compound, space group, system, theory, result
Re3Se7Br7, "P31c, No. 159", As-on-Se substitution, "the study of a defect (r2SCAN+rVV10, against HSE06's band edges)", E_f(defect) at EF = (EV + EC)/2 for the most favorable chemical potentials 1.08 eV
clinoenstatite (magnesium metasilicate), "P21/c, No. 14", Zn in an interstitial position, "the study of a defect (r2SCAN, against HSE06's band edges)", E_f(defect) at EF = (EV + EC)/2 for the most favorable chemical potentials 2.42 eV; interstitial formation energy at mid-gap (elemental reference) 2.42 eV
Gd2S3-type yttrium sesquioxide, -, As in an interstitial position, "the study of a defect (r2SCAN, against HSE06's band edges)", E_f(defect) at EF = (EV + EC)/2 for the most favorable chemical potentials 4.39 eV; interstitial formation energy at mid-gap (elemental reference) 4.39 eV
Pb2SbI, R-3m, interstitial Zn, "the study of a defect (r2SCAN+rVV10, against HSE06's band edges)", E_f(defect) at EF = (EV + EC)/2 for the most favorable chemical potentials 1.66 eV; interstitial formation energy at mid-gap (elemental reference) 1.66 eV